DFT results

NiScSe in Immm, No. 71
functional: r2SCAN+rVV10
cell volume per atom: 18.7 Å^3/atom

Sr2Ge3O8 in C2/m, No. 12
functional: G₀W₀@r2SCAN (with r2SCAN's spin-orbit coupling added)
calculated minimum direct band gap (G0W0+SOC): 5.79 eV
lowest direct bandgap relative to the fundamental bandgap (one-shot GW with spin-orbit interaction): 0.35 eV

SnGe7 in P-43m, No. 215
functional: r2SCAN meta-GGA
cell volume per atom: 24.3 Å^3/atom

YGaO2 in Pmmn, No. 59
functional: r2SCAN meta-GGA
cell volume per atom: 17.8 Å^3/atom

CaIrO4 in P2/c
functional: HSE06 hybrid DFT
calculated lowest direct bandgap: 2.10 eV

LiSm2YTe5 in C2/m, No. 12
functional: r2SCAN meta-GGA
density ρ: 5.66 g/cc
energy relative to competing phases: 5 meV atom⁻¹

LiAg2VO4 in Pna21
functional: r2SCAN meta-GGA
ΔEf: -1.68 eV atom⁻¹

MgNbFe2P2 in P4/nmm, No. 129
functional: r2SCAN meta-GGA
bulk modulus K: 134 GPa